revPBE gives ordered Ta$_{0.5}$Nb$_{1.5}$O$_{5}$ (Pm, #6) (remark: doubtful: it includes the strain energy of another functional's geometry) an energy of mixing from Ta2O5 and Nb2O5 in the Pbam structure of 0.864 meV/atom.